NdCoC2 in Cc, (010) face, terminated by C over NdCoC by r2SCAN -> half the trace of the surface stress tensor (tensile positive) -0.2 N/m